- LaYAl2O6 (R32, No. 155), +1.2% uniaxial strain along [11-20]: r2SCAN meta-GGA (remark: doubtful: the cells may differ in a second way, such as a distortion that only some of them made, so their differences needn't come from the stated change) shortest distance from Y to its first shell of neighbours 2.304 Å, longest distance from Y to its first shell of neighbours 2.325 Å
- YScAlN3 (C2/m, No. 12): DFT (PBE) shortest distance from Y to its first shell of neighbours 2.320 Å, longest distance from Y to its first shell of neighbours 2.425 Å
- YTaO4 (P21, No. 4): DFT (PBEsol) shortest distance from Y to its first shell of neighbours 2.157 Å, longest distance from Y to its first shell of neighbours 2.468 Å
- YScNb2O8 (P2, No. 3): DFT (PBEsol) shortest distance from Y to its first shell of neighbours 2.228 Å, longest distance from Y to its first shell of neighbours 2.520 Å
- Y3AlO6 (Cm, No. 8): DFT (PBEsol) shortest distance from Y to its first shell of neighbours 2.105 Å, longest distance from Y to its first shell of neighbours 2.501 Å
- YGaSc2Al2N6 (C2, No. 5): DFT (PBE) shortest distance from Y to its first shell of neighbours 2.298 Å, longest distance from Y to its first shell of neighbours 2.374 Å
- Sc5YN6 (C2/m, No. 12): DFT (PBEsol) shortest distance from Y to its first shell of neighbours 2.327 Å, longest distance from Y to its first shell of neighbours 2.334 Å
- YSc4N5 (C2/m): DFT (PBE) shortest distance from Y to its first shell of neighbours 2.363 Å, longest distance from Y to its first shell of neighbours 2.365 Å